Calculations on the C-Y pair (C_{O}–Y_{Hf}) in monoclinic hafnium oxide in #14 (charge 0, spin 1/2, on the O site with 3 Hf at a mean 2.08 Å, about C1 symmetry, nucleus: O with 3 Hf at 2.04 to 2.13 Å, 2.71 Å from the atom with the most spin) with HSE yield a Fermi contact hyperfine coupling a_iso of ¹⁷O of -9.46 MHz, an axial component of the ¹⁷O hyperfine tensor, (A∥ − A_iso)/2 of -4.30 MHz, an integrated spin magnetization in the atom's Voronoi volume of 0.033 electrons, a s-projected spin magnetization within the atom's PAW sphere of 0.001 electrons and a PAW-sphere p spin population of the atom of 0.020 electrons.

With HSE, we obtain for the F-F pair (F_{O}–F_{O}) in alpha-alumina in #167 (charge +1, spin 1/2, about C2 symmetry, nucleus: O with 4 Al at 1.86 to 1.99 Å, 1.99 Å from the atom with the most spin) (remark: this charge is never the stable one) a Fermi contact hyperfine coupling a_iso of ¹⁷O of -168 MHz, an axial component of the ¹⁷O hyperfine tensor, (A∥ − A_iso)/2 of -13.1 MHz, an eQV_zz/h at the ¹⁷O nucleus of 2.11 MHz, a η of 0.60, an integrated spin magnetization in the atom's Voronoi volume of 0.100 electrons and a s-projected spin magnetization within the atom's PAW sphere of 0.018 electrons.